DFT results

crystal  symmetry  method  result
(N2)(AsF5)  P1, triclinic  r2SCAN+rVV10  electron mass 7° off the [10−1] direction 1.4 m0; electron mass 11° off the [111] direction 1.8 m0; electron mass 24° off the [01−1] direction 2.0 m0
C20H14F4N4O2  P-1, triclinic  r2SCAN+rVV10  conduction-band effective mass 8° off the ac-plane normal 3.1 m0; electron m* at 8° relative to the a axis 6.5 m0
Na2MnZr2S6  C2/m, monoclinic  r2SCAN meta-GGA  electron mass parallel to the b-axis 0.68 m0; effective mass of conduction electrons along a direction inclined 18° to the reciprocal lattice vector a* 0.96 m0; m_e* (18° from [001]) 2.4 m0
α-PrB3O6  -  r2SCAN meta-GGA  electron mass parallel to the b-axis 1.5 m0; m_e* (7° from [001]) 2.1 m0; effective mass of conduction electrons along a direction inclined 7° to the reciprocal lattice vector a* 16 m0
Mn3Fe2V(PO4)6  P1, triclinic  r2SCAN+U  electron mass 3° off the [1−10] direction 0.90 m0; electron mass 5° off the [110] direction 1.1 m0; effective electron mass at 2° to the ab-plane normal 31 m0
SrFe3(PO4)3  Imma, orthorhombic  r2SCAN+U  electron effective mass along a 17 m0; m_e*[001] 31 m0
Ba2TeO5  C2/c, monoclinic  r2SCAN meta-GGA  effective electron mass at 3° to the ab-plane normal 0.48 m0; electron m* at 3° relative to the a axis 0.63 m0; electron mass parallel to the b-axis 0.75 m0
Rb2CaTa2O7  I4/mmm, tetragonal  r2SCAN meta-GGA  electron effective mass in the ab plane 0.32 m0
graftonite-type Fe3(PO4)2  -  r2SCAN+U  effective mass of conduction electrons along a direction inclined 4° to the reciprocal lattice vector a* 0.62 m0; electron mass parallel to the b-axis 0.65 m0; m_e* (4° from [001]) 0.77 m0
C7H11N3O  P21/m  r2SCAN+rVV10  m_e* (7° from [001]) 2.4 m0; electron mass parallel to the b-axis 3.9 m0; effective mass of conduction electrons along a direction inclined 7° to the reciprocal lattice vector a* 13 m0
Ba3CeMn2O9  P-3m1, trigonal  r2SCAN+U  electron effective mass in the ab plane 6.3 m0; m_e*[001] 11 m0
RbNpTeSe  R3m, rhombohedral  r2SCAN+rVV10  electron effective mass in the ab plane 0.52 m0; m_e*[001] 1.5 m0
C17H19NO2  P21, monoclinic  r2SCAN+rVV10  electron m* at 13° relative to the a axis 2.9 m0; effective electron mass at 13° to the ab-plane normal 6.4 m0
Cs4RbCuO2Se  P4/mmm, tetragonal  r2SCAN+rVV10  electron effective mass in the ab plane 0.83 m0; m_e*[001] 0.45 m0
SrCu2(SeO3)2Cl2  P21, monoclinic  r2SCAN meta-GGA  electron effective mass along a 3.0 m0; electron mass parallel to the b-axis 4.6 m0
KRaVS4  P21/m, monoclinic  r2SCAN+rVV10  electron mass parallel to the b-axis 1.2 m0; out-of-plane (⊥ ab) electron effective mass m* 3.0 m0; electron effective mass along a 4.5 m0
NaH3Se2O6  P21/c, monoclinic  r2SCAN meta-GGA  effective mass of conduction electrons along a direction inclined 18° to the reciprocal lattice vector a* 1.6 m0; m_e* (18° from [001]) 2.4 m0; electron mass parallel to the b-axis 4.8 m0
ordered Ba0.5Sr0.5S  R3m, rhombohedral  r2SCAN+rVV10  electron effective mass in the ab plane 0.59 m0; m_e*[001] 0.63 m0
Ba2ZnO3  C2/c  r2SCAN meta-GGA  electron mass parallel to the b-axis 0.35 m0; effective mass of conduction electrons along a direction inclined 25° to the reciprocal lattice vector a* 0.40 m0; m_e* (25° from [001]) 0.44 m0
KZr2(PO4)3  R-3c  r2SCAN meta-GGA  electron effective mass in the ab plane 11 m0; m_e*[001] 5.4 m0
CsK2Na3Cl6  C2/m, monoclinic  r2SCAN+rVV10  electron mass parallel to the b-axis 0.42 m0; effective mass of conduction electrons along a direction inclined 8° to the reciprocal lattice vector a* 0.44 m0; m_e* (8° from [001]) 0.45 m0
Rb2WBr2Cl4  I4/mmm  r2SCAN+U+rVV10  electron effective mass in the ab plane 1.4 m0
RbNaSiF6  P312, trigonal  r2SCAN meta-GGA  electron effective mass in the ab plane 0.62 m0; m_e*[001] 0.64 m0
K2TeBr2Cl4  I4/m, tetragonal  r2SCAN+rVV10  electron effective mass in the ab plane 1.2 m0; m_e*[001] 0.57 m0
ordered Na1.5Li0.5BiO3  C2/m, monoclinic  r2SCAN meta-GGA  electron mass parallel to the b-axis 1.5 m0; effective mass of conduction electrons along a direction inclined 20° to the reciprocal lattice vector a* 3.4 m0
KCu4MgV3O13  P21/m  r2SCAN meta-GGA  electron effective mass along a 6.2 m0
C22H4F8O2  P-1, triclinic  r2SCAN+rVV10  conduction-band effective mass 12° off the ac-plane normal 1.9 m0; electron m* at 12° relative to the a axis 2.9 m0
ordered K0.5Na0.5CaCl3  R3, rhombohedral  r2SCAN+rVV10  electron effective mass in the ab plane 0.45 m0; m_e*[001] 0.50 m0
Na5AgCl6  C2/m, monoclinic  r2SCAN meta-GGA  electron mass 2° off the [101] direction 0.43 m0; effective electron mass m*_e (⊥ to that direction) 0.46 m0
Gd4OsCl4  C2/c, monoclinic  r2SCAN+rVV10  effective electron mass at 2° to the ab-plane normal 2.0 m0; electron m* at 2° relative to the a axis 15 m0; electron mass parallel to the b-axis 36 m0
Tl3CeSm2S6  C2/m, monoclinic  r2SCAN+rVV10  electron mass 19° off the [101] direction 3.8 m0; electron mass 14° off the [10−1] direction 5.8 m0; electron mass parallel to the b-axis 9.1 m0
Ca2GeP2  Cmc21, orthorhombic  r2SCAN meta-GGA  electron effective mass along a 0.14 m0; m_e*[001] 0.95 m0; electron mass parallel to the b-axis 1.5 m0